Calculated properties

We ran MACE-MPA-0 (machine-learned potential) on TaNi5 (C2/m) (remark: without LO-TO splitting) and found that its highest zone-center phonon frequency is 227 cm-1.
We ran PET-OMat-S (machine-learned potential) on BaWFeP2 (I-4m2, tetragonal) (remark: without LO-TO splitting) and found that its highest zone-center phonon frequency is 353 cm-1.
When LaPtI (P-3m1, trigonal) is calculated with rVV10 (remark: without LO-TO splitting), the highest zone-center phonon frequency is 161 cm-1.
We ran rigid-ion Morse (force field) on SnGeSiO6 (P312, trigonal) (remark: without LO-TO splitting) and found that its highest zone-center phonon frequency is 912 cm-1.
When Ag2Cr2TiSe6 (P-31m, trigonal) is calculated with PBEsol (remark: without LO-TO splitting), the highest zone-center phonon frequency is 264 cm-1.
When TiCoAl (Cmcm, orthorhombic) is calculated with PBEsol (remark: without LO-TO splitting), the highest zone-center phonon frequency is 370 cm-1.
We ran PET-MAD-S 1.6 (machine-learned potential) on InAlS2 (I4/mcm, tetragonal) (remark: without LO-TO splitting) and found that its highest zone-center phonon frequency is 516 cm-1.
When IrBiSe (P21/c, monoclinic) is calculated with PET-MAD-S 1.6 (machine-learned potential) (remark: without LO-TO splitting), the highest zone-center phonon frequency is 224 cm-1.
When NaRaIrH6 (F-43m) is calculated with PBEsol (remark: without LO-TO splitting), the highest zone-center phonon frequency is 2009 cm-1.
We ran PBEsol on ZrV4Ru5 (P4/mmm, tetragonal) (remark: without LO-TO splitting) and found that its highest zone-center phonon frequency is 287 cm-1.
When Sc3AuO6 (P-1, triclinic) is calculated with MACE-MPA-0 (machine-learned potential) (remark: without LO-TO splitting), the highest zone-center phonon frequency is 625 cm-1.
We ran MACE-MPA-0 (machine-learned potential) on Ca4RhAu3 (R-3m, rhombohedral) (remark: without LO-TO splitting) and found that its highest zone-center phonon frequency is 193 cm-1.
We ran PET-OMat-S (machine-learned potential) on VMnRuCo (F-43m) (remark: without LO-TO splitting) and found that its highest zone-center phonon frequency is 239 cm-1.
When Zr4NiAg (P4/mcc) is calculated with PET-OMat-S (machine-learned potential) (remark: without LO-TO splitting), the highest zone-center phonon frequency is 243 cm-1.
We ran PET-MAD-S 1.6 (machine-learned potential) on CuAlGe (F-43m, cubic) (remark: without LO-TO splitting) and found that its highest zone-center phonon frequency is 248 cm-1.
We ran PBEsol on Mg2MnPd3 (P-3m1, trigonal) (remark: not the ground state; without LO-TO splitting) and found that its highest zone-center phonon frequency is 295 cm-1.
When Co2SnGe (P21/c, monoclinic) is calculated with PET-OMat-S (machine-learned potential) (remark: without LO-TO splitting), the highest zone-center phonon frequency is 292 cm-1.
We ran MACE-MPA-0 (machine-learned potential) on RuIr2Co (P4/mmm, tetragonal) (remark: without LO-TO splitting) and found that its highest zone-center phonon frequency is 241 cm-1.
We ran PET-OMat-S+D3(BJ) (machine-learned potential) on Mg2VBr6 (C2/m, monoclinic) (remark: without LO-TO splitting) and found that its highest zone-center phonon frequency is 292 cm-1.
When KMgSbCl6 (P312, trigonal) is calculated with PBEsol (remark: without LO-TO splitting), the highest zone-center phonon frequency is 292 cm-1.
When ZrTiI4 (Cm, monoclinic) is calculated with rVV10 (remark: without LO-TO splitting), the highest zone-center phonon frequency is 246 cm-1.
When Ta4Ga2C (Pbam, orthorhombic) is calculated with PBEsol (remark: without LO-TO splitting), the highest zone-center phonon frequency is 706 cm-1.
When Nb2CoNi3 (P63/mmc, hexagonal) is calculated with PBEsol (remark: without LO-TO splitting), the highest zone-center phonon frequency is 388 cm-1.
We ran r2SCAN on ZrNb4Mn5 (P4/mmm, tetragonal) (remark: without LO-TO splitting) and found that its highest zone-center phonon frequency is 312 cm-1.
We ran LDA on Bi2S2Se (R-3m, rhombohedral) (remark: without LO-TO splitting) and found that its highest zone-center phonon frequency is 251 cm-1.
We ran rigid-ion Morse (force field) on Mn2Sn3O8 (C2/m) (remark: without LO-TO splitting) and found that its highest zone-center phonon frequency is 757 cm-1.
We ran r2SCAN on MnFeCoPd (P4mm, tetragonal) (remark: doubtful: it relaxed to a cell whose proportions differ from the given one's by over 8%; without LO-TO splitting) and found that its highest zone-center phonon frequency is 264 cm-1.
When TiNb2Ru3 (P4/mmm) is calculated with PET-MAD-S 1.6 (machine-learned potential) (remark: without LO-TO splitting), the highest zone-center phonon frequency is 256 cm-1.
We ran PET-OMat-S (machine-learned potential) on MgSnFeF6 (C2, monoclinic) (remark: without LO-TO splitting) and found that its highest zone-center phonon frequency is 419 cm-1.
We ran EAM (force field) on AgCuAl (P21/m, monoclinic) (remark: without LO-TO splitting) and found that its highest zone-center phonon frequency is 263 cm-1.
When CaAlSiN3 (P21, monoclinic) is calculated with PET-OMAD-S (machine-learned potential) (remark: without LO-TO splitting), the highest zone-center phonon frequency is 887 cm-1.
When Cs2NaTiBr6 (Fm-3m) is calculated with PET-OMat-S (machine-learned potential) (remark: without LO-TO splitting), the highest zone-center phonon frequency is 226 cm-1.